Calculations on the (101̄1) facet of lonsdaleite (carbon) (12.5 Å film, hydrogen-capped) with r2SCAN (remark: doubtful: it includes the strain energy of another functional's geometry) yield an excess energy per unit surface area vs. the bulk and free H₂ molecules of -0.954 J m-2. Calculations on a zinc blende SiGe(110) slab (F4̄3m) (7.9 Å film, hydrogen-capped) with r2SCAN yield an excess energy per unit surface area vs. the bulk and free H₂ molecules of 0.229 J m-2. With r2SCAN, we obtain for a wurtzite carborundum(101̄0) slab (8.0 Å film, hydrogen-capped) an excess energy per unit surface area vs. the bulk and free H₂ molecules of 0.011 J m-2. With PBE, we obtain for a Si5 Sn1(010) slab (Imm2) (5.9 Å film, hydrogen-capped) (remark: doubtful: it includes the strain energy of another functional's geometry) an excess energy per unit surface area vs. the bulk and free H₂ molecules of 0.142 J m-2. With PET-OMat-S (machine-learned potential), we obtain for an elemental silicon-I(110) slab (9.6 Å film, hydrogen-capped) an excess energy per unit surface area vs. the bulk and free H₂ molecules of 0.086 J m-2. With PBE+D3(BJ), we obtain for a diamond-cubic germanium(001) slab (4.3 Å film, hydrogen-capped) (remark: doubtful: it includes the strain energy of another functional's geometry) an excess energy per unit surface area vs. the bulk and free H₂ molecules of 0.755 J m-2. Calculations on a Ge3 Si1(101̄0) slab (P6₃mc) (3.4 Å film, hydrogen-capped) with PBEsol yield an excess energy per unit surface area vs. the bulk and free H₂ molecules of 0.252 J m-2. Calculations on a Ge2 Si3 Sn1(112̄0) slab (P3m1) (8.1 Å film, hydrogen-capped) with PBE yield an excess energy per unit surface area vs. the bulk and free H₂ molecules of 0.140 J m-2. With r2SCAN, we obtain for the (110) surface of alpha-Sn (Fd-3m) (9.4 Å film, hydrogen-capped) (remark: doubtful: it includes the strain energy of another functional's geometry) an excess energy per unit surface area vs. the bulk and free H₂ molecules of 0.485 J m-2. With SCAN, we obtain for a Si1 Sn1(100) slab (Imm2) (8.4 Å film, hydrogen-capped) (remark: doubtful: it includes the strain energy of another functional's geometry) an excess energy per unit surface area vs. the bulk and free H₂ molecules of 0.206 J m-2. With PBEsol, we obtain for the (11-20) surface of SnSiGe2 (R3m) (4.1 Å film, hydrogen-capped) an excess energy per unit surface area vs. the bulk and free H₂ molecules of 0.252 J m-2. With PBE, we obtain for the (110) surface of SnGe (F-43m) (6.6 Å film, hydrogen-capped) an excess energy per unit surface area vs. the bulk and free H₂ molecules of 0.415 J m-2.